{"formula": "cinnabar (HgS)", "sg": "P3221", "case": "(10-10) surface, ending in half a plane of S over Hg", "xc": "r2SCAN+rVV10", "calculated surface gap [eV]": 1.64}
{"formula": "ordered InAs0.75P0.25", "sg": "No. 25", "case": "(001) face, half a layer of In termination above AsP, from the bulk band edges", "xc": "r2SCAN+rVV10", "conduction band minimum below the vacuum level [eV]": 4.5}
{"formula": "ordered GaSb0.5As0.5", "sg": "No. 122", "case": "As(Ga), at the allowed chemical potentials that minimize its formation energy", "xc": "r2SCAN+rVV10 with HSE06 band edges", "E_f(q = +2, EF = E_VBM) [eV]": 1.47, "E_f(q = +1, EF = E_VBM) [eV]": 1.58, "E_f(q = 0, EF = E_VBM) [eV]": 2.05, "E_f(q = -1, EF = E_VBM) [eV]": 3.43, "E_f(q = -2, EF = E_VBM) [eV]": 4.71}
{"formula": "BAs", "case": "H(i) diffusion, zinc-blende, q = -1", "xc": "RPA+ on r2SCAN's orbitals", "remark": "r2SCAN's own value at that k-point differs by 0.32 eV from that with the cell's usual sampling, so the defect's levels disperse or its state differs; this method missed its lab check", "energy barrier for migration in three dimensions [eV]": 1.09}
{"formula": "Ag3SbSe4", "sg": "No. 31", "case": "Sb(Se), 4b position, fractional coordinates 0.25, 0.62, 0.5, optimal growth conditions for forming the defect", "xc": "r2SCAN+rVV10 with HSE06 band edges", "formation energy with the Fermi level at midgap [eV]": 1.51}
{"formula": "Sr2CaSnTe4", "sg": "No. 10", "case": "(10-1) face, SrSnTe2 termination above SrCaTe2, from the bulk band edges", "xc": "r2SCAN+rVV10", "conduction band minimum below the vacuum level [eV]": 2.9}
{"formula": "Pr2MoB2O9", "sg": "P-1", "case": "Be on B's site, site 2i at 0.24 0.75 0.84", "xc": "r2SCAN with HSE06 band edges", "PL band width W(300 K) for electron capture by the 0 state [eV]": 0.80}
{"formula": "4H-SiC", "sg": "No. 186", "case": "Ti(Si)–C(i)", "xc": "r2SCAN meta-GGA", "metastable trap level Et − Ev (2+/+) [eV]": 0.64, "metastable trap level Et − Ev (+/0) [eV]": 0.71}
{"formula": "Ca2VO4Cl", "sg": "No. 57", "case": "Vac(Cl), at the allowed chemical potentials that minimize its formation energy", "xc": "r2SCAN with HSE06 band edges", "remark": "further charges may be stable", "E_f(q = +1, EF = E_VBM) [eV]": -3.13, "E_f(q = 0, EF = E_VBM) [eV]": 0.32}
{"formula": "LaxY1−xVO3 (x = 0.875)", "sg": "No. 14", "case": "random-alloy phase", "xc": "r2SCAN+U", "mean abs. μ_spin in V spheres [μ_B]": 1.49}
{"formula": "cubic GaAs", "case": "Cl(As)", "xc": "DD-RSH-CAM", "trap level Et − Ev (2+/0) [eV]": 1.22, "trap depth Ec − Et (2+/0) [eV]": 0.31}
{"formula": "Al3O3N", "sg": "Pnma", "case": "(100) surface, ending in half a plane of Al2O2 over AlON, from the bulk band edges", "xc": "r2SCAN meta-GGA", "conduction band minimum below the vacuum level [eV]": 0.9}
{"formula": "Ca3CuIrO6", "sg": "C2/c", "case": "(010) surface, ending in Ca2O2 over Ca", "xc": "r2SCAN meta-GGA", "displacement of surface calcium atoms away from the middle of the slab [Å]": -0.19, "displacement of surface oxygen atoms away from the middle of the slab [Å]": -0.04}
{"formula": "tetragonal LaOF", "case": "V(O)", "xc": "r2SCAN with HSE06 band edges", "remark": "further charges may be stable", "number of unpaired electrons (q = +2)": 0.00, "number of unpaired electrons (q = +1)": 1, "number of unpaired electrons (q = 0)": 0.00, "number of unpaired electrons (q = -1)": 1}
{"formula": "InTe", "sg": "R3m", "case": "F on Te's site, site 3a at 0 0 0.49", "xc": "DD-RSH-CAM", "trap level Et − Ev (+/-) [eV]": 0.48, "trap depth Ec − Et (+/-) [eV]": 0.77}
{"formula": "ε-Fe2N-type W2C", "case": "(10-10) face, half a layer of W2C termination above W2C", "xc": "r2SCAN meta-GGA", "surface energy per unit area [J/m^2]": 3.2}